Calculated properties

* TcCsO4 [No. 62], conduction-band electrons: HSE06 with spin–orbit coupling (remark: The electrons are so heavy that they may hop rather than move in bands, which the calculation assumes) thermoelectric power at 900 K and a carrier density of 1e+18 cm⁻³ -840 μV/K, thermoelectric power at 900 K and a carrier density of 1e+19 cm⁻³ -642 μV/K, thermoelectric power at 900 K and a carrier density of 1e+20 cm⁻³ -444 μV/K, thermoelectric power at 900 K and a carrier density of 1e+21 cm⁻³ -246 μV/K
* SnY2Se4 [No. 12], hole transport: HSE06 with spin–orbit coupling thermoelectric power at 900 K and a carrier density of 1e+18 cm⁻³ 566 μV/K, thermoelectric power at 900 K and a carrier density of 1e+19 cm⁻³ 374 μV/K, thermoelectric power at 900 K and a carrier density of 1e+20 cm⁻³ 190 μV/K, thermoelectric power at 900 K and a carrier density of 1e+21 cm⁻³ 70 μV/K
* Al2Sr3O6 [No. 139], hole transport: HSE06 with spin–orbit coupling thermoelectric power at 900 K and a carrier density of 1e+18 cm⁻³ 692 μV/K, thermoelectric power at 900 K and a carrier density of 1e+19 cm⁻³ 494 μV/K, thermoelectric power at 900 K and a carrier density of 1e+20 cm⁻³ 298 μV/K, thermoelectric power at 900 K and a carrier density of 1e+21 cm⁻³ 125 μV/K
* Bi2O2(TeO3) [Aem2], electrons: HSE06 with spin–orbit coupling thermoelectric power at 900 K and a carrier density of 1e+18 cm⁻³ -606 μV/K, thermoelectric power at 900 K and a carrier density of 1e+19 cm⁻³ -408 μV/K, thermoelectric power at 900 K and a carrier density of 1e+20 cm⁻³ -211 μV/K, thermoelectric power at 900 K and a carrier density of 1e+21 cm⁻³ -29 μV/K
* SnHgCu2TeS3 [No. 8], conduction-band electrons: HSE06 with spin–orbit coupling thermoelectric power at 900 K and a carrier density of 1e+18 cm⁻³ -260 μV/K, thermoelectric power at 900 K and a carrier density of 1e+19 cm⁻³ -202 μV/K, thermoelectric power at 900 K and a carrier density of 1e+20 cm⁻³ -108 μV/K
* LaSb3O9 [No. 63], conduction-band electrons: HSE06 with spin–orbit coupling thermoelectric power at 900 K and a carrier density of 1e+18 cm⁻³ -508 μV/K, thermoelectric power at 900 K and a carrier density of 1e+19 cm⁻³ -312 μV/K, thermoelectric power at 900 K and a carrier density of 1e+20 cm⁻³ -137 μV/K
* 1T-ZrSe2 [No. 164], conduction-band electrons: HSE06 with spin–orbit coupling thermoelectric power at 900 K and a carrier density of 1e+18 cm⁻³ -250 μV/K, thermoelectric power at 900 K and a carrier density of 1e+19 cm⁻³ -513 μV/K, thermoelectric power at 900 K and a carrier density of 1e+20 cm⁻³ -336 μV/K, thermoelectric power at 900 K and a carrier density of 1e+21 cm⁻³ -157 μV/K
* Y2MgSe4 [Fd-3m], electrons: r2SCAN with spin–orbit coupling thermoelectric power at 900 K and a carrier density of 1e+18 cm⁻³ -526 μV/K, thermoelectric power at 900 K and a carrier density of 1e+19 cm⁻³ -331 μV/K, thermoelectric power at 900 K and a carrier density of 1e+20 cm⁻³ -156 μV/K
* Ba3Sb2O6 [No. 2], conduction-band electrons: HSE06 with spin–orbit coupling thermoelectric power at 900 K and a carrier density of 1e+18 cm⁻³ -739 μV/K, thermoelectric power at 900 K and a carrier density of 1e+19 cm⁻³ -541 μV/K, thermoelectric power at 900 K and a carrier density of 1e+20 cm⁻³ -343 μV/K, thermoelectric power at 900 K and a carrier density of 1e+21 cm⁻³ -149 μV/K
* gray As [R-3m], holes: r2SCAN with spin–orbit coupling (remark: The undoped crystal's own electrons and holes change the coefficient by 10 μV/K or more up to 10²⁰ per cm³ at 300 K, up to 10²¹ at 600 K and up to 10²¹ at 900 K, and the second set's often at heavier doping and lower temperature too. Those values hang on the overlap, and on giving electrons and holes the same relaxation time. r2SCAN can close a real gap. HSE06 gives these bands no gap) thermoelectric power at 900 K and a carrier density of 1e+18 cm⁻³ 17 μV/K, thermoelectric power at 900 K and a carrier density of 1e+19 cm⁻³ 17 μV/K, thermoelectric power at 900 K and a carrier density of 1e+20 cm⁻³ 20 μV/K, thermoelectric power at 900 K and a carrier density of 1e+21 cm⁻³ 31 μV/K
* AlInZnTeSe3 [No. 1], hole transport: r2SCAN with spin–orbit coupling thermoelectric power at 900 K and a carrier density of 1e+18 cm⁻³ 670 μV/K, thermoelectric power at 900 K and a carrier density of 1e+19 cm⁻³ 473 μV/K, thermoelectric power at 900 K and a carrier density of 1e+20 cm⁻³ 284 μV/K, thermoelectric power at 900 K and a carrier density of 1e+21 cm⁻³ 126 μV/K
* AlGaSrS4 [No. 125], hole transport: HSE06 with spin–orbit coupling thermoelectric power at 900 K and a carrier density of 1e+18 cm⁻³ 753 μV/K, thermoelectric power at 900 K and a carrier density of 1e+19 cm⁻³ 555 μV/K, thermoelectric power at 900 K and a carrier density of 1e+20 cm⁻³ 357 μV/K, thermoelectric power at 900 K and a carrier density of 1e+21 cm⁻³ 163 μV/K
* CrY2N4 [No. 11], conduction-band electrons: HSE06 with spin–orbit coupling thermoelectric power at 900 K and a carrier density of 1e+18 cm⁻³ -706 μV/K, thermoelectric power at 900 K and a carrier density of 1e+19 cm⁻³ -507 μV/K, thermoelectric power at 900 K and a carrier density of 1e+20 cm⁻³ -310 μV/K, thermoelectric power at 900 K and a carrier density of 1e+21 cm⁻³ -124 μV/K
* AuNa2KO2 [No. 58], hole transport: r2SCAN with spin–orbit coupling (remark: The holes are so heavy that they may hop rather than move in bands, which the calculation assumes) thermoelectric power at 900 K and a carrier density of 1e+18 cm⁻³ 852 μV/K, thermoelectric power at 900 K and a carrier density of 1e+19 cm⁻³ 654 μV/K, thermoelectric power at 900 K and a carrier density of 1e+20 cm⁻³ 455 μV/K, thermoelectric power at 900 K and a carrier density of 1e+21 cm⁻³ 255 μV/K
* Zn2MoO4(TeO3) [P21], electrons: r2SCAN with spin–orbit coupling thermoelectric power at 900 K and a carrier density of 1e+18 cm⁻³ -789 μV/K, thermoelectric power at 900 K and a carrier density of 1e+19 cm⁻³ -591 μV/K, thermoelectric power at 900 K and a carrier density of 1e+20 cm⁻³ -393 μV/K, thermoelectric power at 900 K and a carrier density of 1e+21 cm⁻³ -200 μV/K
* CrO3 [No. 40], conduction-band electrons: r2SCAN with spin–orbit coupling (remark: The electrons are so heavy that they may hop rather than move in bands, which the calculation assumes) thermoelectric power at 900 K and a carrier density of 1e+18 cm⁻³ -876 μV/K, thermoelectric power at 900 K and a carrier density of 1e+19 cm⁻³ -677 μV/K, thermoelectric power at 900 K and a carrier density of 1e+20 cm⁻³ -479 μV/K, thermoelectric power at 900 K and a carrier density of 1e+21 cm⁻³ -279 μV/K